* GeAs2Te4 (R-3m), I substituting for Te (6-fold site), 1 in 16: rVV10 ΔE_sub -0.36 eV
* Nb4W5 (I4/mmm, No. 139), (100) facet, 19.2 Å thick film: r2SCAN density of states within about 0.2 eV of the Fermi energy 0.672 states/eV per atom
* Pt2In3 (P-3m1, No. 164), Hf_{In} (11-fold site), x_Hf = 5.56%: r2SCAN unit cell dimension a 4.571 Å, cell parameter along the c axis 5.582 Å, average distance from the impurity site to the 11 nearest atoms 2.998 Å, volume change per atom 0.406 %
* MnGe4Se5 (I4, No. 79): r2SCAN (remark: doubtful) CBM effective mass 0.16 mₑ
* CdHg2SSe2 (Cmc21), (100) surface, 6.4 Å film: HSE06 IP 6.37 eV
* LaCoGe3 (I4mm, No. 107), (100) facet, 6.5 Å thick film: HSE03 WF 4.01 eV
* MgZrNi2, slab cut parallel to the (010) plane, thickness ≈ 10 Å, indices referred to the ordered cell, Zn substituted for the outermost Mg: BEEF-vdW WF 4.03 eV
* TiRhSi, slab cut parallel to the (100) plane, ca. 12 Å thick, outermost titanium exchanged for tantalum: BEEF-vdW WF 4.05 eV
* VTe4 (P4/nbm, No. 125), 2D form, N = 2 layers: r2SCAN density of states within about 0.2 eV of the Fermi energy 0.157 states/eV per atom, near-E_F spin polarization 33.14 %, largest local magnetic moment (spin contribution) 1.800 μ_B
* Cs3MoO3F3 (R3, No. 146), W_{Mo}, 1 of 4 replaced: HSE06 calculated largest spacing between adjacent energy levels near the Fermi level 5.541 eV, calculated E_LUMO − E_HOMO 5.541 eV
* monoclinic HfO2 (P2_1/c, No. 14), Cd_{Hf}, x_Cd = 12.5%: r2SCAN0 calculated largest spacing between adjacent energy levels near the Fermi level 4.238 eV, total spin magnetic moment of the cell 2 μ_B, largest local magnetic moment (spin contribution) 0.587 μ_B [measured: undoped HfO2 (monoclinic, P21/c): band gap 5.8 eV]
* Na2Fe2OSe2 (I4/mmm, No. 139), V_{Na}×, 35-atom host supercell: PBEsol+DMFT maximum PM-phase persistent d-shell moment 3.471 μ_B, instantaneous d-shell moment (maximum over sites) 3.540 μ_B
* ScNbC2 (P6_3/mmc, No. 194), La_{Sc}, 1 of 8 replaced: PET-OMat-S (machine-learned potential) ΔE_sub 1.39 eV
* polar orthorhombic ZrO2, Cd_{Zr}, x_Cd = 25%: r2SCAN+rVV10 total spin magnetic moment of the cell 2 μ_B, largest local magnetic moment (spin contribution) 0.499 μ_B
* TiPd2Au4 (C2/m, No. 12): PBEsol density of states within about 0.4 eV of the Fermi energy 0.504 states/eV per atom
* Co3GaAl2 (P4/mmm, No. 123): PBEsol+DMFT maximum PM-phase persistent d-shell moment 0.176 μ_B, instantaneous d-shell moment (maximum over sites) 1.342 μ_B, quasiparticle mass enhancement 1.415
* ordered In0.4Ga0.4Al0.2N (Cm, No. 8), O_{i}×, vs. pure elements, 30 atoms/cell: PBEsol formation energy E_f 0.57 eV
* MgCdZnSe3 (P3m1, No. 156), Ga_{Zn} (site 2 of 2), 1 of 6 replaced: r2SCAN unit cell dimension a 4.204 Å, cell parameter along the c axis 20.55 Å, average distance from the impurity site to the 4 nearest atoms 2.622 Å, volume change per atom 1.195 %
* Sr2MnZnO2S2 (Cm, No. 8): r2SCAN largest local magnetic moment (spin contribution) 3.906 μ_B
* CoNi2Cu (P4/mmm, No. 123), (110) facet, 7.0 Å thick film: HSE12s (remark: doubtful: the cells may be in different spin or electronic states, so their differences needn't come from the stated change) density of states within about 0.2 eV of the Fermi energy 0.254 states/eV per atom, near-E_F spin polarization -14.53 %, largest local magnetic moment (spin contribution) 2.364 μ_B
* Ca2Ta2O7 (Fd-3m, No. 227), As_{O} (next to 4 Ca), 1 of 28 replaced: r2SCAN-L calculated largest spacing between adjacent energy levels near the Fermi level 1.287 eV, calculated E_LUMO − E_HOMO 0.000 eV
* Ba4Na4Se3SF4 (I4mm, No. 107): HSE06 calculated band-gap energy 3.87 eV
* YCoIn5 (P4/mmm, No. 123), V_{Co}×, 28-atom host supercell: LDA density of states within about 0.4 eV of the Fermi energy 0.468 states/eV per atom
* Cu6InO8Cl (Fm-3m, No. 225), He_{i}×, 32-atom host supercell: vdW-DF2 density of states within about 0.4 eV of the Fermi energy 0.464 states/eV per atom
* ordered Hg0.4Zn0.6Se0.6Te0.4 (R3m, No. 160), (11-20) facet, 4.2 Å thick film: AM05 IP 5.44 eV
* Nb8As3P5 (Cmm2): r2SCAN+D3(BJ) density of states within about 0.4 eV of the Fermi energy 0.237 states/eV per atom
* In3AsSb2 (C2/m, No. 12), (010) facet, 8.9 Å thick film: PBEsol density of states within about 0.2 eV of the Fermi energy 0.476 states/eV per atom
* H2Ti6O13 (C2/m, No. 12), V_{H}×, 42-atom host supercell: r2SCAN total spin magnetic moment of the cell 1 μ_B, largest local magnetic moment (spin contribution) 0.661 μ_B
* Y6Ru5Ag (Immm, No. 71): PET-MAD-S 1.6 (machine-learned potential) arithmetic mean of the Voigt and Reuss shear moduli 48.60 GPa, polycrystalline Young's modulus (Hill) 126.3 GPa, VRH Poisson's ratio 0.299, polycrystalline longitudinal sound velocity 4.621 km/s, transverse sound velocity v_t of the polycrystalline aggregate 2.474 km/s, Debye temperature Θ_D from the average sound velocity 303.1 K
* SbTeCl (P3m1, No. 156), 2D form, 1 monolayer: r2SCAN+D3(BJ) mean NN distance 2.905 Å, thickness excluding van der Waals radii 3.321 Å, unit cell dimension a 4.156 Å
* CoPtSe4 (C2/m, No. 12): rev-vdW-DF2 density of states within about 0.2 eV of the Fermi energy 0.348 states/eV per atom
* VPtS4 (C2/m, No. 12): r2SCAN+D3(BJ) density of states within about 0.4 eV of the Fermi energy 0.303 states/eV per atom, near-E_F spin polarization 59.39 %, largest local magnetic moment (spin contribution) 1.161 μ_B